DFT results

compound	symmetry	functional	remark	mixing enthalpy with respect to I4/mmm Ir₃Ni₄ and I4/mmm Ir₃Fe₄ [meV/atom]
Ir₃Fe₃Ni	No. 63	DFT-r2SCAN	not the ground state; doubtful	18.35